CH3 adsorbed on CsCl-type RuSi(110) with Ru/Si termination by RPBE//rev-vdW-DF2 (remark: the same calculation in rev-vdW-DF2 missed its lab check on binding energies) => harmonic free energy of adsorption at 10 Pa (200 °C) -0.15 eV, harmonic free energy of adsorption at 10 Pa (300 °C) 0.07 eV, harmonic free energy of adsorption at 10 Pa (400 °C) 0.29 eV
a-In–Ga–Zn–O with cation ratio In:Ga:Zn = 4:1:1, O atom (bonded to 3 In at 2.07 to 2.14 Å), defect-free, melt-quenched sample 3 by r²SCAN with semicore states (remark: such values missed their lab check; a learned potential made the glass) => quadrupole coupling C_Q of ¹⁷O 2.73 MHz
second transition state in the aqueous cleavage of the Zn-O bond of Zn(OH)(H2O)2-OZn(OH)(H2O)2 (a cluster model of an oxide of In, Ga, Zn or Sn, such as IGZO or ITO) by HF2⁻, 3 further explicit waters, etchant at 1 mol/L, a path on which the metal first binds the new group; at this point: Zn-O forms and Zn-O breaks by B3LYP-D4/C-PCM => Zn-O distance (bond to the leaving group) 2.517 Å, magnitude of the imaginary frequency 118 cm-1, Zn-O distance (forming bond) 2.109 Å, angle between the forming bond and the bond to the leaving group 65 degrees
Ir(acac)3 adsorbed on Si-terminated IrSi(011) (axes b < a < c), acac: acetylacetonate by optB88-vdW//rev-vdW-DF2 (remark: the same calculation in rev-vdW-DF2 missed its lab check on binding energies) => harmonic free energy of adsorption at 10 Pa (200 °C) -0.41 eV, harmonic free energy of adsorption at 10 Pa (300 °C) -0.05 eV, harmonic free energy of adsorption at 10 Pa (400 °C) 0.30 eV
gallium zinc oxide (amorphous, 1 Ga per 2 Zn), O atom (bonded to 1 Ga and 3 Zn; 3.72 Å from the defect) at interstitial H (charge +1; as a hydroxyl; nearest metals Zn at 2.5 Å, Zn at 2.5 Å, Zn at 2.7 Å, Zn at 2.9 Å and Zn at 3.2 Å) by DFT (r2SCAN) (remark: not checked against measurements; a learned potential made the glass; includes a lasting rearrangement of the glass; without the cell's charged background, about 0.2 eV higher per unit of positive charge; with the core hole its sign may differ) => initial-state O 1s binding-energy shift (relative to its element's mean in the defect-free film) 0.95 eV, initial-state O 1s binding-energy shift (relative to the same atom without the defect) -0.09 eV
reaction acac* → CH3CCHC(CH3)O* + O* on Al-terminated θ-CuAl2(001), acac: acetylacetonate by rev-vdW-DF2 => C-O distance in the transition state (breaking bond) 1.92 Å, magnitude of the transition state's imaginary frequency (rigid slab) 250 cm-1, net Bader charge on the adsorbate in the transition state -2.61 e, zero-point correction to the forward barrier -0.04 eV
surface reaction Mo(C2H4)Cl4_ads → MoCl4_ads + C2H4_ads over Mo(110) by harmonic transition-state theory on RPBE//rev-vdW-DF2 (remark: no saddle was found on the path) => log10 of the forward rate constant in s⁻¹ (200 °C) 13.0, log10 of the forward rate constant in s⁻¹ (300 °C) 13.1, log10 of the forward rate constant in s⁻¹ (400 °C) 13.1, log10 of the backward rate constant in s⁻¹ (300 °C, per site at unit coverages) 4.9
a-InGaZnO4 (cooling rate 3 K/ps), H atom (neighbours Zn at 1.77 Å (which has 4 O), Ga at 2.09 Å (4 O); nearest O at 2.22 and 2.26 Å) with the most spin in its sphere at interstitial H (charge 0; as H on metal; nearest metals Zn at 1.8 Å, Ga at 2.1 Å, Ga at 2.4 Å, Ga at 2.6 Å and Ga at 3.3 Å) by HSE06 on r²SCAN geometries (remark: a learned potential made the glass; the structure isn't a minimum in HSE06; this form is never the stable one in HSE06) => net s spin on the atom (in its PAW sphere) 0.271 electrons
EI fragmentation Sb(CF3)Cl2 + e⁻ → [CF3]⁺ + SbCl2 + 2e⁻ (gas phase) by B2GP-PLYP-D3(BJ)//ωB97X-D3(BJ) (remark: not checked against measurements) => thermochemical threshold energy at 0 K 11.27 eV
hydroxylated m-ZrO2(-111) (per nm²: 2.3 terminal OH, 2.3 μ-OH, 2.3 H2O), band of the Zr-O stretch of OH bonded to Zr (3 modes per cell), A_cell = 1.3 nm² by DFT-PBEsol (remark: not checked against measurements; less sure, as it couples to atoms that were held) => infrared intensity (per cell, field normal to the surface) 50 km/mol
SiGe (F-43m) with P on 6.25% of the Si sites (1.5×10²¹ cm⁻³), ordered alloy, periodic array of neutral dopants, at the undoped r2SCAN lattice, no spin-orbit coupling by HSE06 on r²SCAN geometries (remark: this method missed its lab check; the sampled k-points may miss some valleys) => Fermi level above the valence band edge 1.418 eV, optical effective mass of the electrons 0.386 m_e, unscreened plasma energy 2.29 eV
Al(CH3)2_ads + WOF4_ads → Al(CH3)2F_ads + WOF3_ads over W(110) by harmonic transition-state theory on optB88-vdW//rev-vdW-DF2 (remark: the same calculation in rev-vdW-DF2 missed its lab check on barriers; a bond is so stretched that an adsorbate may be little more than its pieces; only an estimate, as no saddle converged) => log10 of the backward rate constant in s⁻¹ (300 °C, per site at unit coverages) 3.3
a-In–Ga–Zn–O with cation ratio In:Ga:Zn = 1:3:2, In atom (with a share of the trapped electrons; neighbours O at 2.06, 2.17, 2.24 and 2.43 Å; nearest metal Ga at 2.57 Å; 4.96 Å from the defect) at an O vacancy holding one H (charge -1; as H on metal; the missing O was bonded to 2 Ga and 1 Zn; nearest metals Zn at 1.9 Å, Ga at 2.0 Å, Ga at 2.7 Å, Ga at 3.2 Å and In at 3.4 Å) by HSE06 on r²SCAN geometries (remark: such values missed their lab check, which had only other elements; a learned potential made the glass; metals trap two of the electrons, and in HSE06 such forms are almost never as stable as charge +1) => quadrupole coupling C_Q of ¹¹⁵In 547 MHz, field-gradient asymmetry η 0.76
a-In–Ga–Zn–O with cation ratio In:Ga:Zn = 1:1:2, H atom (neighbours Zn at 1.67 Å (which has 3 O), In at 1.88 Å (5 O); nearest O at 2.73 and 2.83 Å) at an O vacancy holding one H (charge -1; as H on metal; the missing O was bonded to 3 In and 1 Zn; nearest metals Zn at 1.9 Å, In at 2.2 Å, In at 2.6 Å, In at 3.1 Å and Zn at 3.7 Å) by LAK on r²SCAN geometries (remark: such values missed their lab check, which had only other elements; a learned potential made the glass; metals trap two of the electrons, and in HSE06 such forms are almost never as stable as charge +1; includes a lasting rearrangement of the glass) => quadrupole coupling C_Q of ²H 0.073 MHz, field-gradient asymmetry η 0.23
ligand redistribution SiH3N(CH3)2(g) + SiH2I2(g) → SiH3I(g) + SiH2IN(CH3)2(g) by transition-state theory with Eckart tunneling on ωB97M-V//ωB97X-D3(BJ) (remark: not checked against measurements) => log10 of the reaction probability per collision (100 °C, high-pressure limit) -13.4, log10 of the reaction probability per collision (200 °C, high-pressure limit) -12.0, log10 of the reaction probability per collision (300 °C, high-pressure limit) -11.0, log10 of the reaction probability per collision (400 °C, high-pressure limit) -10.3
gas-phase dipolar dissociation e⁻ + LaS → La⁺ + S⁻ + e⁻ by B2GP-PLYP-D3(BJ)//ωB97X-D3(BJ) (remark: not checked against measurements; an atom's spin-orbit lowering may be too small) => thermochemical threshold energy at 0 K 9.48 eV